First-principles data

We ran r2SCAN+U on AgCrO2(SO4) [P21/m] and found that its ΔEf is -1.36 eV atom⁻¹.
When MnCuAs (copper manganese arsenide) [P4/nmm, no. 129] is calculated with r2SCAN, the ΔEf is -0.21 eV atom⁻¹.
We ran r2SCAN on HoMo6S8 [R-3, no. 148] and found that its ΔEf is -1.06 eV atom⁻¹.
We ran r2SCAN+rVV10 on Ba4PdH2F6 [I4/mmm, no. 139] and found that its ΔEf is -3.09 eV atom⁻¹.
We ran r2SCAN+rVV10 on LiTaOF4 [C2/c, no. 15] and found that its ΔEf is -3.40 eV atom⁻¹.
When RbMnF3 (rubidium manganese fluoride) [P6_3/mmc, no. 194] is calculated with r2SCAN+U, the ΔEf is -2.92 eV atom⁻¹.
When MgAl2Se4 [R-3m, no. 166] is calculated with PBE, the ΔEf is -0.96 eV atom⁻¹.
We ran r2SCAN+rVV10 on TlAu4I5 [P-42_1m, no. 113] and found that its ΔEf is -0.14 eV atom⁻¹.